Relaxed structures from a DFT study of interstitial F at the In core of the 90° Shockley partial in InP (F-43m)

They can include metastable forms and reference structures, such as a clean host or a free molecule. Learned potentials proposed many of the starting structures, and made any amorphous part.

The defect in the dipole's cell (FIn288P288, charge +2, net moment 1 μB), relaxed in r2SCAN:
577
Lattice="20.4103 -20.5032 0.021 22.9027 20.5032 -0.0398 0 0 16.707" pbc="T T T"
In 18.696 -13.235 0.01
P 11.416 -10.668 0.027
P 18.672 -10.673 0.008
In 21.086 -9.821 0.005
P 21.136 -7.26 0.004
P 28.301 -7.257 0.003
In 8.945 -6.387 0.023
In 23.546 -6.395 0.002
In 30.701 -6.424 0.026
P 30.781 -3.86 0.011
P 37.691 -3.927 0.001
P 8.853 -3.826 0.026
P 23.695 -3.834 -0.004
In 3.959 -2.982 0.011
In 18.941 -2.983 -0.004
P 3.565 -0.435 0.046
P 36.877 2.939 -0.005
P 22.076 2.995 -0.012
In 17.413 3.931 -0.007
In 24.497 3.872 -0.013
P 24.6 6.425 -0.005
P 31.883 6.362 0.042
P 17.444 6.461 0.005
In 34.306 7.25 -0.003
In 12.651 7.262 -0.018
In 19.844 7.294 -0.003
In 27.022 7.268 0.002
P 12.647 9.797 -0.008
P 19.84 9.84 0.005
P 27.051 9.829 -0.003
In 15.041 10.635 0.035
In 22.238 10.699 -0.007
In 29.47 10.679 0.011
P 29.435 13.244 -0.01
P 22.181 13.256 -0.013
In 17.39 14.029 -0.002
In 24.585 14.107 -0.018
In 19.636 17.495 -0.03
In 8.073 0.444 0.061
In 15.192 0.675 0.07
In 31.868 3.783 0.116
P 15.004 13.179 0.091
In 33.184 -3.083 0.291
F 13.214 0.159 0.466
P 33.934 -0.613 0.905
P 36.006 -0.626 1.744
In 11.562 0.595 1.773
In 12.666 -6.317 2.04
P 12.743 -3.726 1.951
P 30.052 -0.494 2.009
In 25.397 0.451 1.991
In 40.851 0.452 2.034
P 11.405 3.102 2.038
In 9.047 7.308 2.046
P 22.851 20.061 2.035
P 17.623 -17.504 2.09
In 20.031 -16.644 2.094
P 19.91 -14.091 2.094
P 27.072 -14.045 2.076
In 15.027 -13.265 2.101
In 22.313 -13.236 2.094
P 15.034 -10.683 2.097
P 22.283 -10.68 2.09
P 29.443 -10.662 2.083
In 31.856 -9.888 2.093
In 10.212 -9.773 2.121
In 17.461 -9.825 2.098
In 24.68 -9.815 2.091
P 31.843 -7.354 2.095
P 17.516 -7.255 2.102
P 24.719 -7.262 2.088
P 10.226 -7.184 2.109
In 19.945 -6.405 2.093
In 27.117 -6.414 2.087
P 27.226 -3.858 2.077
P 5.214 -3.82 2.11
P 20.1 -3.842 2.096
In 36.514 -3.139 2.104
In 15.267 -2.954 2.05
In 22.529 -2.966 2.081
In 29.623 -3.034 2.096
In 7.631 -2.925 2.144
P 22.954 -0.426 2.059
In 4.752 0.438 2.148
In 18.346 0.433 2.136
P 4.376 2.982 2.078
P 18.513 2.99 2.084
P 25.711 2.997 2.063
In 35.544 3.722 2.082
In 28.167 3.827 2.074
In 6.724 3.92 2.058
In 13.801 3.929 2.092
In 20.914 3.865 2.083
P 35.507 6.319 2.072
P 21.006 6.418 2.088
P 28.242 6.394 2.084
P 13.834 6.46 2.083
In 30.676 7.237 2.135
In 16.241 7.267 2.098
In 23.41 7.286 2.086
P 16.24 9.808 2.118
P 23.434 9.843 2.084
P 30.703 9.82 2.099
In 18.634 10.665 2.096
In 25.845 10.698 2.084
P 18.582 13.216 2.096
P 25.807 13.26 2.075
In 20.968 14.088 2.078
In 28.221 14.12 2.081
P 20.835 16.644 2.059
In 23.221 17.512 2.051
In 34.224 -6.534 2.225
P 15.951 -0.461 2.165
P 7.206 -0.383 2.279
P 33.034 2.887 2.253
P 34.165 -3.997 2.412
In 32.355 0.419 2.654
P 12.328 -0.458 3.949
In 28.832 0.432 4.041
In 37.086 0.43 3.992
In 11.611 -2.94 4.115
P 26.446 -0.435 4.132
P 39.568 -0.434 4.054
P 14.938 2.995 4.15
In 39.287 3.842 4.132
P 10.25 6.508 4.131
P 24.43 16.647 4.144
In 19.636 17.529 4.135
P 21.218 -17.516 4.184
In 23.61 -16.651 4.191
P 16.274 -14.1 4.183
P 23.499 -14.1 4.184
In 18.694 -13.244 4.182
In 25.887 -13.236 4.183
P 11.419 -10.681 4.199
P 18.675 -10.684 4.181
P 25.849 -10.689 4.179
In 28.243 -9.857 4.175
In 13.832 -9.772 4.178
In 21.088 -9.829 4.179
P 21.138 -7.27 4.176
P 28.246 -7.319 4.177
P 13.858 -7.183 4.161
In 30.659 -6.585 4.189
In 16.309 -6.367 4.184
In 23.544 -6.402 4.175
In 9.019 -6.256 4.2
P 30.641 -4.064 4.168
P 37.703 -3.901 4.206
P 16.426 -3.796 4.187
P 23.687 -3.845 4.168
P 9.046 -3.642 4.204
In 3.928 -2.995 4.189
In 18.904 -2.974 4.179
In 26.092 -2.981 4.163
P 3.518 -0.453 4.181
In 1.116 0.437 4.154
In 14.716 0.449 4.194
In 21.817 0.442 4.181
P 22.09 2.993 4.167
P 29.357 2.95 4.185
P 36.85 2.973 4.151
P 7.864 3.113 4.153
In 17.339 3.851 4.171
In 24.511 3.862 4.156
In 10.236 3.981 4.16
P 17.409 6.401 4.183
P 24.616 6.423 4.167
P 31.878 6.352 4.246
In 34.308 7.234 4.167
In 12.653 7.299 4.173
In 19.809 7.26 4.175
In 27.036 7.281 4.169
P 12.641 9.833 4.175
P 19.826 9.811 4.179
P 27.076 9.85 4.167
In 15.05 10.622 4.214
In 22.222 10.681 4.173
In 29.498 10.726 4.178
P 22.17 13.237 4.166
P 29.501 13.309 4.162
In 17.393 14.048 4.19
In 24.571 14.092 4.16
P 19.385 -0.443 4.256
In 31.851 3.773 4.336
P 15.025 13.158 4.267
In 8.34 0.599 4.402
In 32.927 -3.121 4.491
P 32.256 -0.632 5.129
In 10.822 0.599 5.701
P 30.177 -0.629 5.95
P 36.125 -0.499 6.137
In 40.811 0.436 6.149
In 29.584 -3.122 6.241
P 11.429 3.046 6.187
In 13.814 3.883 6.246
In 28.131 3.858 6.247
P 13.834 6.429 6.244
In 9.053 7.302 6.232
P 25.797 13.241 6.246
In 28.21 14.097 6.245
P 20.829 16.654 6.228
In 23.215 17.523 6.229
P 22.841 20.073 6.197
P 17.596 -17.514 6.266
In 20.011 -16.657 6.272
P 19.898 -14.101 6.274
P 27.076 -14.056 6.281
In 15.069 -13.22 6.272
In 22.304 -13.246 6.274
P 15.05 -10.651 6.263
P 22.275 -10.689 6.27
P 29.445 -10.663 6.266
In 31.852 -9.867 6.289
In 10.213 -9.775 6.285
In 17.476 -9.812 6.266
In 24.672 -9.826 6.267
P 17.526 -7.25 6.258
P 24.706 -7.274 6.266
P 31.844 -7.331 6.3
P 10.226 -7.185 6.283
In 19.953 -6.406 6.264
In 27.107 -6.444 6.268
In 12.665 -6.314 6.274
P 5.193 -3.85 6.266
P 27.191 -3.892 6.262
P 20.105 -3.849 6.258
P 12.736 -3.724 6.288
In 22.531 -2.976 6.258
In 36.506 -3.046 6.278
In 7.598 -2.93 6.272
In 15.242 -2.918 6.299
P 6.975 -0.439 6.313
P 22.956 -0.437 6.27
In 4.607 0.432 6.293
In 18.118 0.437 6.309
In 25.364 0.464 6.251
P 4.371 2.987 6.261
P 18.489 2.979 6.26
P 25.69 3.007 6.256
In 20.899 3.847 6.252
In 35.638 3.846 6.281
In 6.735 3.902 6.265
P 20.999 6.405 6.26
P 28.231 6.416 6.265
P 35.556 6.406 6.257
In 16.233 7.258 6.276
In 23.405 7.271 6.253
In 30.663 7.264 6.31
P 16.24 9.802 6.3
P 23.431 9.829 6.258
P 30.698 9.838 6.273
In 18.634 10.654 6.269
In 25.842 10.681 6.255
P 18.59 13.203 6.269
In 20.969 14.096 6.251
In 34.235 -6.523 6.37
P 15.646 -0.376 6.405
P 33.219 2.942 6.434
P 34.19 -3.981 6.488
In 33.846 0.467 6.824
P 10.546 -0.443 8.05
In 29.141 0.439 8.191
In 37.359 0.407 8.172
P 13.889 -7.224 8.342
P 16.479 -3.839 8.343
P 23.697 -3.838 8.347
In 26.104 -2.957 8.343
In 11.261 -2.914 8.273
P 19.346 -0.45 8.349
P 39.744 -0.452 8.283
P 26.655 -0.431 8.256
In 21.76 0.444 8.332
P 36.876 2.938 8.349
P 7.931 2.986 8.32
P 22.071 2.991 8.345
P 29.394 2.98 8.312
P 15.004 3.106 8.339
In 10.279 3.923 8.274
In 17.382 3.91 8.349
In 24.492 3.869 8.342
In 39.287 3.857 8.328
P 24.597 6.422 8.349
P 10.251 6.46 8.305
In 12.652 7.271 8.328
In 34.306 7.25 8.349
P 12.646 9.805 8.342
In 22.236 10.696 8.346
P 29.435 13.243 8.341
P 22.179 13.253 8.341
In 24.582 14.103 8.334
P 24.448 16.66 8.317
In 19.636 17.496 8.325
P 21.214 -17.518 8.362
In 23.606 -16.65 8.365
P 16.276 -14.088 8.366
P 23.507 -14.094 8.363
In 18.695 -13.235 8.363
In 25.888 -13.198 8.357
P 11.416 -10.668 8.379
P 18.672 -10.675 8.358
P 25.871 -10.651 8.357
In 13.839 -9.799 8.36
In 21.086 -9.823 8.358
In 28.271 -9.808 8.352
P 21.138 -7.264 8.355
P 28.301 -7.257 8.358
In 8.944 -6.379 8.371
In 16.331 -6.398 8.351
In 23.547 -6.398 8.354
In 30.701 -6.426 8.378
P 30.782 -3.861 8.364
P 37.691 -3.926 8.355
P 8.847 -3.819 8.368
In 3.954 -2.985 8.36
In 18.929 -2.988 8.35
P 3.525 -0.444 8.414
In 1.097 0.431 8.356
In 8.163 0.417 8.376
P 17.442 6.448 8.36
P 31.883 6.362 8.395
In 19.836 7.288 8.35
In 27.019 7.266 8.356
P 19.84 9.836 8.359
P 27.05 9.827 8.35
In 15.042 10.637 8.388
In 29.469 10.679 8.364
P 15.004 13.182 8.444
In 17.39 14.031 8.352
In 14.542 0.598 8.543
In 31.869 3.783 8.468
In 33.185 -3.083 8.644
P 33.934 -0.612 9.258
In 12.035 0.633 9.794
P 36.006 -0.626 10.098
P 12.74 -3.701 10.303
In 25.408 0.451 10.336
P 17.621 -17.503 10.445
In 20.028 -16.643 10.45
P 19.908 -14.09 10.449
P 27.084 -14.064 10.431
In 22.31 -13.234 10.447
P 22.282 -10.679 10.444
P 29.446 -10.67 10.436
In 31.856 -9.888 10.444
In 17.461 -9.828 10.449
In 24.68 -9.815 10.445
P 31.843 -7.354 10.449
P 17.518 -7.261 10.448
P 24.719 -7.262 10.442
In 19.946 -6.411 10.443
In 27.118 -6.415 10.441
In 12.665 -6.294 10.396
P 20.104 -3.851 10.441
P 27.227 -3.858 10.431
In 22.53 -2.97 10.431
In 29.624 -3.035 10.449
In 15.273 -2.941 10.411
P 30.054 -0.495 10.361
P 22.97 -0.431 10.392
In 40.843 0.452 10.395
P 4.393 2.982 10.43
P 18.503 2.983 10.437
P 25.714 2.997 10.415
P 11.431 3.068 10.357
In 35.543 3.722 10.436
In 28.169 3.829 10.427
In 6.752 3.896 10.377
In 20.903 3.858 10.437
In 13.792 3.975 10.387
P 35.506 6.319 10.425
P 21.003 6.413 10.44
P 28.243 6.395 10.437
P 13.842 6.497 10.435
In 9.059 7.297 10.386
In 16.251 7.279 10.446
In 23.406 7.283 10.439
P 23.433 9.841 10.438
In 18.638 10.671 10.448
In 25.844 10.696 10.437
P 18.584 13.22 10.45
P 25.806 13.258 10.427
In 20.969 14.089 10.432
In 28.22 14.117 10.431
P 20.835 16.645 10.414
In 23.221 17.512 10.405
P 22.839 20.058 10.402
In 15.026 -13.265 10.456
P 15.033 -10.683 10.452
In 10.213 -9.77 10.471
P 10.229 -7.179 10.457
P 5.213 -3.823 10.46
In 36.513 -3.138 10.458
In 7.635 -2.946 10.491
P 15.868 -0.444 10.474
In 4.751 0.438 10.477
In 18.257 0.432 10.462
In 30.677 7.239 10.488
P 16.246 9.819 10.471
P 30.704 9.822 10.452
In 34.224 -6.533 10.579
P 7.219 -0.399 10.584
P 33.034 2.887 10.607
P 34.165 -3.996 10.766
In 32.355 0.419 11.008
P 12.18 -0.377 12.251
In 37.082 0.43 12.348
P 39.564 -0.435 12.413
In 28.834 0.432 12.393
In 10.292 3.974 12.444
P 21.225 -17.515 12.536
In 23.617 -16.647 12.535
P 16.273 -14.101 12.537
P 23.501 -14.098 12.535
In 18.692 -13.244 12.536
In 25.89 -13.239 12.526
P 18.674 -10.684 12.534
P 25.851 -10.692 12.531
In 28.245 -9.86 12.526
In 13.83 -9.769 12.531
In 21.087 -9.829 12.533
P 21.138 -7.27 12.53
P 28.246 -7.322 12.531
P 13.857 -7.178 12.512
In 30.659 -6.587 12.544
In 16.314 -6.382 12.532
In 23.543 -6.4 12.527
In 9.023 -6.266 12.549
P 30.64 -4.065 12.522
P 16.438 -3.818 12.529
P 23.688 -3.844 12.52
In 3.934 -2.999 12.539
In 18.911 -2.985 12.525
In 26.093 -2.98 12.516
In 11.606 -2.89 12.457
P 3.534 -0.454 12.524
P 19.426 -0.458 12.529
P 26.448 -0.434 12.482
In 1.124 0.439 12.506
In 14.647 0.442 12.514
In 21.844 0.443 12.508
P 14.916 2.993 12.465
P 22.094 2.994 12.516
P 29.359 2.951 12.538
P 36.848 2.973 12.505
P 7.907 3.128 12.507
In 17.322 3.845 12.514
In 39.286 3.842 12.487
In 24.514 3.864 12.507
P 17.406 6.397 12.534
P 24.617 6.425 12.519
P 10.257 6.502 12.48
In 34.308 7.235 12.52
In 12.656 7.31 12.522
In 19.807 7.258 12.527
In 27.037 7.283 12.521
P 12.641 9.841 12.532
P 19.826 9.81 12.532
P 27.077 9.851 12.521
In 22.223 10.681 12.526
In 29.498 10.725 12.531
P 22.171 13.237 12.519
P 29.501 13.309 12.515
In 17.393 14.049 12.544
In 24.572 14.092 12.513
P 24.435 16.648 12.498
In 19.636 17.53 12.489
P 11.419 -10.679 12.551
P 37.702 -3.9 12.56
P 9.052 -3.653 12.55
P 31.879 6.353 12.6
In 15.052 10.626 12.566
P 15.025 13.161 12.621
In 8.254 0.621 12.688
In 31.852 3.774 12.689
In 32.926 -3.121 12.846
P 32.254 -0.632 13.485
In 10.971 0.645 14.226
P 30.175 -0.628 14.305
P 36.122 -0.499 14.492
In 40.815 0.437 14.503
P 22.85 20.074 14.548
P 17.599 -17.514 14.618
In 20.014 -16.656 14.622
P 19.898 -14.1 14.627
P 27.08 -14.054 14.628
In 15.069 -13.22 14.625
In 22.303 -13.244 14.625
P 15.05 -10.651 14.614
P 22.274 -10.687 14.624
P 29.447 -10.666 14.618
In 31.852 -9.867 14.647
In 10.216 -9.775 14.639
In 17.477 -9.815 14.621
In 24.671 -9.824 14.616
P 17.529 -7.253 14.612
P 24.705 -7.271 14.618
P 10.229 -7.183 14.638
In 19.954 -6.406 14.617
In 27.106 -6.443 14.621
In 12.665 -6.303 14.623
P 27.189 -3.891 14.616
P 5.2 -3.846 14.621
P 20.109 -3.848 14.609
P 12.736 -3.702 14.628
In 29.583 -3.121 14.595
In 7.62 -2.973 14.62
In 15.261 -2.96 14.644
In 22.535 -2.973 14.61
In 36.505 -3.046 14.632
P 7.03 -0.455 14.649
P 15.793 -0.43 14.611
P 22.961 -0.435 14.614
In 4.63 0.443 14.62
In 18.247 0.431 14.582
In 25.369 0.466 14.601
P 4.383 2.992 14.606
P 18.494 2.985 14.603
P 25.693 3.009 14.608
P 11.41 3.108 14.557
In 35.637 3.846 14.635
In 6.744 3.909 14.624
In 13.824 3.889 14.551
In 20.907 3.853 14.6
In 28.134 3.859 14.6
P 13.832 6.431 14.6
P 21.003 6.41 14.612
P 28.233 6.418 14.618
P 35.555 6.406 14.611
In 9.058 7.298 14.579
In 16.234 7.261 14.621
In 23.409 7.274 14.606
P 23.433 9.833 14.611
P 30.7 9.84 14.627
In 18.635 10.655 14.62
In 25.845 10.684 14.609
P 18.591 13.204 14.622
P 25.8 13.245 14.6
In 20.97 14.097 14.604
In 28.214 14.098 14.598
P 20.832 16.655 14.581
In 23.219 17.523 14.582
P 31.843 -7.331 14.657
In 34.235 -6.524 14.724
In 30.664 7.266 14.664
P 16.239 9.803 14.653
P 34.189 -3.982 14.842
P 33.219 2.942 14.788
In 33.844 0.467 15.179
P 10.444 -0.472 16.478
In 29.135 0.44 16.547
In 37.359 0.407 16.524
In 11.277 -2.94 16.638
P 39.745 -0.452 16.634
P 26.648 -0.429 16.615
P 21.218 -17.52 16.71
In 23.608 -16.65 16.718
P 16.277 -14.087 16.718
P 23.507 -14.094 16.712
In 25.885 -13.192 16.704
P 25.87 -10.647 16.705
In 13.84 -9.801 16.71
In 28.271 -9.808 16.704
P 13.89 -7.225 16.687
In 16.334 -6.405 16.706
P 16.489 -3.842 16.701
In 26.103 -2.955 16.698
P 19.371 -0.445 16.693
In 1.121 0.431 16.698
In 21.784 0.447 16.683
P 7.907 3.006 16.697
P 29.393 2.98 16.667
P 14.998 3.162 16.689
In 10.249 3.947 16.654
In 39.289 3.857 16.68
P 10.242 6.475 16.67
P 24.453 16.665 16.67
